* orthorhombic thallium calcium fluoride (Tl$_2$CaF$_4$) (Pbca): HSE06 theoretical E$_g$^dir 4.81 eV, theoretical E$_{gap}$ with SO coupling 4.61 eV
* trigonal rubidium lithium rhodium bromide (Rb$_2$LiRhBr$_6$) (P$\bar{3}$m1): r2SCAN+rVV10 theoretical E$_g$^dir 1.71 eV